First-principles data

NaBF4 (I-42m) by r²SCAN → shear modulus G 15 GPa, Young's modulus 38 GPa
tetragonal FeKO (I4/mmm, #139) by r²SCAN → max. atomic moment 2.58 μB, μ_0M 0.00 T, energy advantage of parallel spin alignment over the best alternative arrangement -58.5 meV per magnetic atom
monoclinic WCoSr₂O₆ (C2/m, #12) by r2SCAN+U → magnetic moment 0.00 μ_B/atom
monoclinic Fe₆BC (P2₁/m, #11) by r²SCAN → density 7.61 g cm⁻³, ΔE vs. competing phases 95 meV/atom, cohesive energy per atom 5.22 eV per atom, density of states at the Fermi level 0.46 per eV per atom
tetragonal MgSiN₂ (P4₁2₁2, #92) by r²SCAN → density 3.08 g cm⁻³, ΔE vs. competing phases 26 meV/atom, cohesive energy per atom 5.33 eV per atom; vs observed: MgSiN2 (Pna21): density 3.12 g/cm³ (X-ray density, X-ray powder diffraction)
orthorhombic IrOsYB₂ (F222, #22) by PBE → density 11.09 g cm⁻³, cohesive energy per atom 7.12 eV per atom, density of states at the Fermi level 0.23 per eV per atom
Na2RuTaO6 (P21/c) by r²SCAN → max. atomic moment 1.35 μB, energy advantage of parallel spin alignment over the best alternative arrangement -173.8 meV per magnetic atom
trigonal GaLuN₂ (P3m1, #156) by r²SCAN → density 8.85 g cm⁻³, ΔE vs. competing phases 217 meV/atom, cohesive energy per atom 5.33 eV per atom
orthorhombic NpNa₂O₄ (Cmmm, #65) by r²SCAN → V/N 15.9 A^3/atom
Ho4O4(BO3)Cl (P21/c) by r2SCAN+rVV10 (remark: 4f moments left out) → magnetic moment 0.00 μ_B/atom
tetragonal NpF₄ (I422, #97) by HSE06 → ΔH_f -3.96 eV per atom
orthorhombic (C₂H₄O)(Br₂) (Cmcm, #63) by r2SCAN+D4 → V/N 15.3 A^3/atom
tetragonal Pt₅ScGe (P4/mmm, #123) by r²SCAN → V/N 16.1 A^3/atom
α-RbN₃ (I4/mcm, #140) by HSE06 → calculated band-gap energy 5.51 eV
tetragonal CdGeO₃ (I-42d, #122) by r²SCAN → calculated band-gap energy 2.40 eV
trigonal Ca₂CN₂F₂ (P-3m1, #164) by r²SCAN → ΔH_f -2.39 eV per atom
trigonal Pb₇TaS₂ (P-3m1, #164) by r2SCAN+rVV10 → ΔH_f -0.39 eV per atom
tetragonal Mg₄BaGeSi₂ (P4/mmm, #123) by r²SCAN → density 3.29 g cm⁻³, ΔE vs. competing phases -8 meV/atom, cohesive energy per atom 3.16 eV per atom, density of states at the Fermi level 0.09 per eV per atom
cubic MoHg₂LaF₆ (Fm-3m, #225) by r2SCAN+U → magnetic moment 0.00 μ_B/atom
tetragonal Rb₄OBr₂ (I4/mmm, #139), temperature: 300, carriers: electrons, doping: 19 by r²SCAN → electron DP constant 0.7 eV, high-frequency dielectric constant ε_∞ used in the AMSET calculation 2.6
rhombohedral Hf₂HgSrO₆ (R32, #155) by r2SCAN+rVV10 → V/N 13.2 A^3/atom
monoclinic CuAgCl₂ (P2/m, #10) by r2SCAN+rVV10 → V/N 20.8 A^3/atom
monoclinic Bi₃PbMg₂K₃ (P2/c, #13) by HSE06 → calculated band-gap energy 0.42 eV
monoclinic TiNaRbO₃ (C2/c, #15) by r2SCAN+rVV10 → density 3.86 g cm⁻³, ΔE vs. competing phases -20 meV/atom, cohesive energy per atom 5.28 eV per atom
BaNd2MgO5 (Immm) by r²SCAN (remark: 4f moments left out) → magnetic moment 0.00 μ_B/atom
monoclinic WYO₄Br (C2/m, #12) by r²SCAN → V/N 17.9 A^3/atom
triclinic Hg₃O₂I (P-1, #2) by r2SCAN+D4 → magnetic moment 0.00 μ_B/atom
monoclinic UCoSr₂O₆ (P2₁/c, #14) by r2SCAN+U → V/N 13.8 A^3/atom
monoclinic MoAlYO₆ (P2₁, #4) by PBE → density 3.60 g cm⁻³, ΔE vs. competing phases 108 meV/atom, cohesive energy per atom 6.33 eV per atom
LaRh2Si2 (I4/mmm) by PBEsol → calculated band-gap energy 0.00 eV
rhombohedral Zr₂LiN₃ (R-3m, #166) by r²SCAN → ΔH_f -1.56 eV per atom
wurtzite InSb (P6₃mc, #186) by r²SCAN → ΔH_f -0.24 eV per atom; vs observed: InSb (cubic, F-43m): formation enthalpy -30.5 kJ/mol (298 K)